With hybrid DFT (HSE06), we obtain for Ni on Hf's site in monoclinic HfO2 (P21/c) (net spin 2 μB at charge +2 and 1 μB at charge +1) (remark: the same atoms are lower as another defect; from an extrapolated curve; such values missed their lab check) a structural relaxation energy of the q = +2 state from the atomic positions of the q = +1 state of 0.98 eV and a Huang–Rhys factor in charge state +2, starting from the geometry of charge state +1 of 29.

Calculations on Ag interstitial in a-TaN (relaxed from the largest voids, mean over sites) with PBEsol on r²SCAN geometries (remark: not checked against measurements; a learned potential made the glass; the glass settled further at some sites) yield a solution energy referenced to bulk Ag of 1.46 eV.

Calculations on monoclinic (P21/c) ZrO2 with La on 6.25% of cation sites and H on 3.12% of anion sites (stress-free, one quasi-random Zr30La2O62H2 cell) with hybrid DFT (HSE06) (remark: not checked against measurements) yield a shortest cell edge in the pseudocubic setting of 5.179 Å, a bpc (apc ≤ bpc ≤ cpc) of 5.228 Å and a longest edge of the pseudocubic cell of 5.342 Å.

Calculations on the electron-induced heterolytic cleavage VOF3 → VF3⁺ + O⁻ in the gas phase with r²SCAN-D4//ωB97X-D3(BJ) (remark: not checked against measurements) yield a thermodynamic threshold energy at 0 K of 14.44 eV.

Calculations on an isolated neutral Li–K atom pair (lowest electronic state found, relative to the separate atoms) with scalar-relativistic LDA (remark: not checked against measurements) yield an interaction energy at a separation of 0.6 Å of 115.3 eV, an interaction energy at a separation of 0.7 Å of 77.28 eV, an interaction energy at a separation of 0.8 Å of 53.35 eV, an interaction energy at a separation of 0.9 Å of 36.82 eV, an interaction energy at a separation of 1 Å of 25.15 eV and an interaction energy at a separation of 1.1 Å of 17.07 eV.

Calculations on the Ir(CH2CHCH2)(CO)3 + O → Ir(CH2CHCH2)(CO)2 + CO2 reaction with all species adsorbed on Ir(111) with optB88-vdW//rev-vdW-DF2 (remark: this method puts whole depositions too far uphill; a bond is so stretched that an adsorbate may be little more than its pieces; a ligand is bound by another atom than usual) yield a reaction energy at infinite separation of the adsorbed species of -0.06 eV.

With rev-vdW-DF2//r²SCAN+rVV10, we obtain for the ligand transfer O* + SF4 → O-SF3* + F*, which hands F to a top Cu atom (originally bonded to 1 O) on Cu2O (111) surface, no adsorbates (1.24 nm² cell) (remark: not checked against measurements; its electronic state is in doubt; other bonds change too) an energy of the product relative to the separated reactants of -1.90 eV.

Calculations on the (001) surface of ZrAl3 (I4/mmm) (outer planes as cut: Al/Zr/Al2/Zr at depths of 0.0/0.1/2.2/4.2 Å, axes: 4.0 × 4.0 × 17.3 Å) with r²SCAN+rVV10//rev-vdW-DF2 (remark: not checked against measurements) yield a surface energy σ (at mid-range chemical potentials) of 2.04 J/m^2.

Calculations on crystalline Si3Ge (P-4m2) with 7.5×10²⁰ cm⁻³ of Ga impurities at 6.25% Ge-site occupancy (ordered alloy, periodic array of neutral dopants, at the undoped r2SCAN lattice, no spin-orbit coupling) with DFT (r2SCAN) (remark: not checked against measurements) yield an E_VBM − EF of the pure host at equal hole concentration with a homogeneous compensating background charge of 0.284 eV.

Calculations on glide on (111) with slip vector 1/6[11-2] in aluminium antimonide (F-43m) (in the glide set, beside an intrinsic fault, as in twinning) with LDA on r²SCAN geometries (remark: not checked against measurements) yield an unstable stacking energy measured from the perfect lattice, with relaxation only perpendicular to the slip plane of 1136 mJ/m² and a total fault energy after complete slip with respect to the perfect lattice (normal relaxation only) of 21.4 mJ/m².

With r²SCAN+rVV10, we obtain for (Ga, Ta) co-doped anatase TiO2 (3 Ga_Ti + 3 Ta_Ti in 8 f.u.) (one quasi-random cell, stress-free, space group P1) (remark: not checked against measurements) an effective coordination number (ECoN) of Ti of 5.6, a largest titanium shift from the ideal position of 0.16 Å, a mean gallium–ligand distance of 1.892 Å, a shortest nearest-neighbour bond length at Ga sites of 1.818 Å, an effective coordination number (ECoN) of Ga of 4.4 and a largest gallium shift from the ideal position of 0.38 Å.

With LAK on r²SCAN geometries, we obtain for an In atom (bonded to 6 O at 2.12 to 2.30 Å) in amorphous In-Ga-Zn oxide (In:Ga:Zn = 2:1:3) (defect-free, quenched sample 1) (remark: such values missed their lab check, which had only other elements; a learned potential made the glass) a ¹¹⁵In quadrupolar coupling constant C_Q of 117 MHz.

Calculations on the point defect N_i in ordered Hf0.5Zr0.5O2 (Pc) (polar orthorhombic phase, Hf and Zr in alternate (001) planes, charge -2, spin 1/2, about C1 symmetry, nucleus: Hf with 7 O at 2.06 to 2.35 Å and 1 N at 2.46 Å, 2.46 Å from the atom with the most spin) with DD-PBE0 on HSE06 geometries (remark: this charge is never the stable one) yield a N↑ − N↓ in the atom's Voronoi cell of 0.034 electrons.

Calculations on Al in place of Hf at the head-to-tail 90° domain wall on (011) in polar orthorhombic (Pca21) Hf0.5Zr0.5O2 (a twin that exchanges b and c, by the operation (a,c,b), cations ordered in planes that alternate along a, charge -1, defect at (0, 0, 0) of the non-polar parent's cell, one defect per 75 Å² of wall) with r²SCAN on r²SCAN+rVV10 geometries (remark: not checked against measurements; the periodic cell distorts the wall's potential step; the wall slides freely from some places; uncorrected for its images' field, which can attract the wall) yield a defect binding energy at the domain wall, where positive values favor binding of 0.258 eV.

Calculations on interstitial Cl (Cl_i) diffusion in cubic diamond (carbon) (path: the lowest for long-range travel, charge +1) with DFT (r2SCAN) (remark: this method missed its lab check) yield a lowest principal value of the migration dipole tensor, P_saddle − ⟨P_ground⟩ with the ground state averaged over its orientations (positive when it dilates the lattice) of -24.9 eV, an intermediate principal component of the activation elastic dipole, saddle point minus orientation-averaged ground state (positive if it expands the crystal) of -4.3 eV and a maximum eigenvalue of the elastic dipole difference P_saddle − ⟨Pgs⟩, with ⟨ ⟩ the average over orientations (positive = expansive) of 29.1 eV.

Calculations on GaCl3 adsorbed on bare (100) face of TiN (1.16 nm² cell) with optB88-vdW//r²SCAN+rVV10 (remark: not checked against measurements; the adsorbed molecule has a nearly broken bond) yield a molecular ΔE_ads (negative for binding) of -3.56 eV.

Calculations on an O atom (neighbours Ga at 1.83 Å (which has 4 O), Zn at 1.93 Å (4 O), Zn at 2.01 Å (5 O), Ga at 2.28 Å (5 O); 2.53 Å from the defect) at interstitial H (charge 0; as H on metal; nearest metals Zn at 1.8 Å, Zn at 1.8 Å, Ga at 2.9 Å, Ga at 2.9 Å and Zn at 3.2 Å) in amorphous In-Ga-Zn-O (In:Ga:Zn = 1:3:6) with LAK on r²SCAN geometries (remark: a learned potential made the glass; the structure isn't a minimum in HSE06; this form is never the stable one in HSE06) yield a ¹⁷O isotropic hfcc of -30.9 MHz, a ¹⁷O HFC tensor principal value of least magnitude of -16.2 MHz, a principal value of A(¹⁷O) with the second-largest magnitude of -16.2 MHz and a ¹⁷O HFC tensor principal value of greatest magnitude of -60.5 MHz.

With dielectric-dependent range-separated hybrid r²SCAN, we obtain for Zr_W defect in a free-standing 2H-WSe2 monolayer (remark: such values missed their lab check) a charge-state transition level (−/2−) referenced to the VBM of 1.84 eV, a charge-state transition level (−/2−) under the CBM of 0.74 eV and a defect level ε(-1/-2) with respect to the vacuum level of -3.93 eV.

Calculations on the rutile phase of TiO2 ((110) film strained 50% of the way to the lattice of SnO2, space group Ima2) with DFT-PBEsol (remark: not checked against measurements; its symmetry isn't settled) yield a calculated VBM–CBM gap of 2.07 eV.

With DFT (r2SCAN), we obtain for the Nb_Mo–N_S complex in 2H-moly disulfide (2H polytype, at the measured lattice, charge 0, Cs symmetry, local vibrational mode: the 4th highest of 4, mostly of atoms other than the defect's N, in a phonon gap) a fraction of the mode's kinetic energy on a Mo atom 1.99 Å from the defect's N atom (larger fraction of 2 such atoms) of 0.20, a fraction of the mode's kinetic energy on a Mo atom 1.99 Å from the defect's N atom (smaller fraction of 2 such atoms) of 0.20, a mode KE fraction on one Nb (2.02 Å from defect N) of 0.20 and a KE(defect N)/KE(mode) of 0.03.

Calculations on Al_Ga accompanied by added F near the interface of an a-SiO2 layer on a-InGaZnO4 (model #2) (2.3 Å into the amorphous InGaZnO4 from interface 1) with hybrid DFT (HSE06) (remark: one site in one model; the passivant doesn't stay bonded at the defect; includes a wider rearrangement of the stack; its depth differs with its charge; this method missed its lab check) yield a (+1/-1) charge transition level above the a-InGaZnO4 VBM of 1.14 eV.

With CCSD(T)//ωB97X-D3(BJ), we obtain for the bimolecular gas-phase exchange NbCl5 + SiH2Cl2 → NbHCl4 + SiHCl3 (remark: not checked against measurements) an enthalpy of reaction at 298 K of 8.9 kJ mol⁻¹.

With r²SCAN with a full core hole, we obtain for an O atom (neighbours Ga at 1.81 Å (which has 4 O), Zn at 1.95 Å (4 O), In at 2.28 Å (4 O); 3.19 Å from the defect) at an O vacancy (charge 0; the missing O was bonded to 1 In and 2 Ga; nearest metals Ga at 1.4 Å, In at 1.7 Å, Ga at 2.9 Å, Zn at 3.3 Å and Ga at 3.4 Å) in amorphous In-Ga-Zn-O (In:Ga:Zn = 1:2:1) (1 eV broadening, energy scale calibrated to ZnO's measured peak) (remark: not checked against measurements; a learned potential made the glass) a maximum cross-section σ_max of the 1st of 2 O K-edge absorption peaks of 1.09 Mb and an absolute height of the 2nd of 2 peaks in the oxygen K-edge absorption spectrum of 0.42 Mb.

Calculations on MoF6 adsorbed on a full inhibitor layer of acetic acid (bound by AcOH + OH* → C2H3O2* + H2O; 5.4 per nm²), less one molecule per cell, on amorphous Al2O3 with 7.2 OH per nm² (1.11 nm² cell, gas at 10 Pa) with transition-state theory on rev-vdW-DF2//r²SCAN+rVV10 (remark: not checked against measurements; one patch of a glass that a learned potential made; the reference layer relaxed to a lower form; the slab has a lower form; with estimated vibrations) yield a common logarithm of the fraction of sites occupied by the intact molecule at equilibrium at 400 °C, disregarding reactions of -9.5.